First-principles data

amorphous In-Zn oxide (In:Zn = 2:1), In atom (bonded to 6 O; 2.59 Å from the defect) at interstitial H (charge +1; as a hydroxyl; nearest metals In at 2.6 Å, In at 2.6 Å, In at 2.9 Å, In at 3.4 Å and In at 3.5 Å) by r2SCAN (remark: such values missed their lab check, which had only other elements; a learned potential made the glass) -> nuclear quadrupole interaction constant C_Q(¹¹⁵In) -214 MHz, quadrupolar asymmetry parameter η_Q 0.67
amorphous In-Ga oxide (In:Ga = 2:1), In atom (neighbours O at 2.08, 2.18, 2.19, 2.21 and 2.27 Å; H at 1.91 Å; nearest metal Ga at 3.11 Å; 1.91 Å from the defect) at an O vacancy holding two H (charge 0; as two H on metals; the missing O was bonded to 4 In; nearest metals In at 2.2 Å, In at 2.2 Å, In at 2.3 Å, In at 2.4 Å and Ga at 3.7 Å) by r2SCAN (remark: such values missed their lab check, which had only other elements; a learned potential made the glass) -> nuclear quadrupole interaction constant C_Q(¹¹⁵In) 141 MHz, quadrupolar asymmetry parameter η_Q 0.16